Computed values

SCAN run on LiCo2Si [Fm-3m], on the lattice of MnCo2Si finished: net moment = 0.00 μB per atom
r2SCAN0 run on ZrHfCa2Ge2O10 [P-1] (remark: doubtful: it includes the strain energy of another functional's geometry) finished: energy of mixing from CaHfGeO5 and CaZrGeO5 in the C2/c structure = -1.285 meV/atom
DD-r2SCANH run on Cd4SeTe3 [P3m1] finished: theoretical band gap = 1.51 eV
r2SCAN+D3(BJ) run on PtZnSrO4 [P2/m] finished: energy of formation = -1.65 eV per atom